NiAl (space group Pm-3m), interstitial He, another low site, He next to 2 Ni and 4 Al, 1.43 Å from the nearest ideal Ni site by r²SCAN → He vibrational energy ħω (lowest of three modes, frozen host lattice) 53 meV, ħω_2 of He in the frozen host (ω<sub>1</sub> ≤ ω<sub>2</sub> ≤ ω<sub>3</sub>) 53 meV, highest vibrational mode energy ħω of He (host atoms fixed) 54 meV